Calculated properties

formula & symmetry & functional & magnetic moment [μB/atom] \\
\hline
wurtz-stannite Ag2CdSnS4 & - & r2SCAN meta-GGA & 0.00 \\
CsRbBa2F6 & Cmcm & r2SCAN meta-GGA & 0.00 \\
BaCu4Se3 & Cmcm & r2SCAN meta-GGA & 0.00 \\
Zr3Pd4 & R-3 & r2SCAN meta-GGA & 0.00 \\